{"compound": "adsorbate-free Ge(100) with buckled Ge-Ge dimers in a p(2×2) arrangement", "system": "N atom (in C4H13N2Si; bonded to 2 C and Si) of the adsorbed product of the step SiH(NMe2)3 → SiH(NMe2)2* + NMe2*, 0.78 nm⁻² coverage", "method": "PBEsol ΔSCF on r2SCAN+rVV10 geometries", "remark": "not checked against measurements; the product may have lower forms", "N 1s CLS (ref.: N bonded to 2 C and Si in SiH(NMe2)3 gas) [eV]": 0.13}
{"compound": "wurtzite GaN", "space_group": "P63mc", "system": "Cu on Ga's site, charge -2, atom: N with 3 Ga at 1.88 Å and 1 Cu at 2.08 Å, 2.1 Å from the defect", "method": "HSE06 ΔSCF on r2SCAN geometries", "remark": "such values missed their lab check", "N 1s core-level shift relative to the perfect crystal [eV]": -1.67}
{"compound": "SiO2/Si3N4", "system": "N atom (bonded to 1 N at 1.45 Å and 2 Si at 1.69 to 1.73 Å; 2.6 Å from the defect's centre; 5.2 Å into the amorphous Si3N4 from the interface) at interstitial O (charge 0; 2.9 Å into the amorphous Si3N4 from the interface) in a stack", "method": "r2SCAN ΔSCF on HSE06 geometries", "remark": "atoms' shifts narrowly missed their lab check; one small model of the interface; atoms move off their sites", "N 1s core-level shift with respect to the mean binding energy in the interior of a-Si3N4 without the defect [eV]": 1.15}
{"compound": "h-BN", "space_group": "P63/mmc", "system": "B on N's site next to C on N's site, at the measured lattice, charge +3, atom: N with 4 B at 1.54 to 1.58 Å, 1.5 Å from the defect", "method": "PBEsol ΔSCF on r2SCAN geometries", "remark": "such values missed their lab check", "N 1s core-level shift relative to the perfect crystal [eV]": 4.30}
{"compound": "bare TiN (100) substrate", "system": "N atom (bonded to 2 C and Ta; N-C 1.44 Å, N-Ta 2.06 Å) of intact adsorbed Ta(NMe2)5, 0.86 nm⁻² coverage", "method": "r2SCAN ΔSCF on r2SCAN+rVV10 geometries", "remark": "not checked against measurements; the hole is probably overscreened in this small cell; a charge-transfer final state, so the main line may lie higher", "core-level N 1s binding-energy shift (relative to N bonded to 2 C and Ta in gaseous Ta(NMe2)5, a mean over 5 such atoms, after adding the adsorbate-free surface's work function) [eV]": -1.80, "final-state (screening) part of the N 1s shift (relative to N bonded to 2 C and Ta in gaseous Ta(NMe2)5, a mean over 5 such atoms, after adding the adsorbate-free surface's work function) [eV]": -1.70}
{"compound": "β-Si3N4(0001) surface with 6.0 OH and 6.0 NH groups per nm²", "system": "N atom (in C8H25N4Ti; bonded to H, 2 C and Ti; donating an H bond to O) of reacted Ti(NMe2)4 (turned into C8H25N4Ti (with H from the slab, on O)), 0.67 nm⁻² coverage", "method": "HSE06 ΔSCF on r2SCAN+rVV10 geometries", "remark": "not checked against measurements; the surface is metastable, as it has a lower form; other products may be lower", "N 1s BE shift (ref. N bonded to 2 C and Ti in TDMAT gas) [eV]": 2.82}
{"compound": "hydroxylated m-ZrO2(-111) with 2.3 terminal OH, 2.3 bridging OH and 2.3 H2O per nm²", "system": "N atom (in C9H24HfN3; bonded to 2 C and Hf; one of 2 alike) of the adsorbed product of the step O-H* + Hf(NEtMe)4 → O-Hf(NEtMe)3* + HNEtMe, 0.75 nm⁻² coverage", "method": "PBEsol ΔSCF on r2SCAN+rVV10 geometries", "remark": "not checked against measurements; the product may have lower forms", "N 1s core-level shift relative to N bonded to 2 C and one Hf in gas-phase Hf(NEtMe)4 [eV]": -0.75}
{"compound": "dehydrated amorphous SiO2 with strained, exposed Si sites and 1.4 free OH/nm²", "system": "N atom (bonded to 2 C and Hf, and to Si of the surface; one of 2 alike) of intact adsorbed HfCp(NMe2)3, 0.69 nm⁻² coverage", "method": "HSE06 ΔSCF on r2SCAN+rVV10 geometries", "remark": "not checked against measurements; one small patch, and a learned potential made the glass; the surface is metastable, as it has a lower form; partly dissociated, with a bond stretched by over 18%", "nitrogen 1s core-electron binding-energy shift relative to N bonded to 2 C and Hf in gaseous HfCp(NMe2)3, averaged over 3 such atoms [eV]": 2.11}
{"compound": "Si3N4 on (001)-oriented Si", "system": "N atom (bonded to 3 Si at 1.75 to 1.77 Å; 2.2 Å from the defect's centre; 4.4 Å into the amorphous Si3N4 from the interface) at interstitial H (charge -1; 4.6 Å into the amorphous Si3N4 from the interface) in a stack", "method": "PBEsol ΔSCF on HSE06 geometries", "remark": "atoms' shifts narrowly missed their lab check; one small model of the interface", "N 1s core-level shift with respect to the mean binding energy in the interior of a-Si3N4 without the defect [eV]": -0.23, "N 1s binding energy shift due to initial-state effects, relative to the line averaged over the interior of the amorphous Si3N4 before the defect is introduced [eV]": -0.13, "ΔBE(N 1s), final-state component, w.r.t. avg. BE inside defect-free a-Si3N4 [eV]": -0.10}
{"compound": "adsorbate-free Ti (0001) facet", "system": "N atom (in C6H12NSi2; bonded to 2 Si, and to 3 Ti of the surface) of reacted SiMe3(NHSiMe3) (split into C6H12NSi2 (on Ti) and 7 × H (on Ti)), 0.84 nm⁻² coverage", "method": "PBEsol ΔSCF on r2SCAN+rVV10 geometries", "remark": "not checked against measurements; other products may be lower", "core-level N 1s binding-energy shift (relative to N bonded to H and 2 Si in gaseous SiMe3(NHSiMe3), after adding the adsorbate-free surface's work function) [eV]": -1.19}
{"compound": "hydroxylated wurtzite ZnO(0001), with 5.6 bridging OH per nm²", "system": "N atom (in C4H13N2Si; bonded to 2 C and Si; one of 2 alike) of the adsorbed product of the step O-H* + SiH(NMe2)3 → O-SiH(NMe2)2* + HNMe2, coverage 0.92 per nm²", "method": "r2SCAN ΔSCF on r2SCAN+rVV10 geometries", "remark": "not checked against measurements; the slab has an unscreened polarization field; the product may have lower forms", "N 1s CLS (ref.: N bonded to 2 C and Si in SiH(NMe2)3 gas) [eV]": -1.46, "initial-state contribution to ΔE_B(N 1s), referenced to the N site with one Si and 2 C neighbors in HSi[N(CH3)2]3(g) [eV]": -0.41, "ΔE_FS, final-state part of the N 1s CLS referenced to N bound to 2 C and Si in gaseous HSi(NMe2)3 [eV]": -1.05}
{"compound": "wurtzite AlN", "system": "Hf_Al–Li_Al complex, charge -1, atom: N with 2 Al at 1.83 Å, 1 Hf at 1.96 Å and 1 Li at 2.08 Å, 2.0 Å from the defect", "method": "r2SCAN ΔSCF", "remark": "such values missed their lab check", "N 1s core-level shift relative to the perfect crystal [eV]": -1.24, "initial-state contribution to the N 1s core-level shift relative to the perfect crystal [eV]": -0.98, "core-hole screening component of the nitrogen 1s XPS chemical shift vs. the defect-free crystal [eV]": -0.26}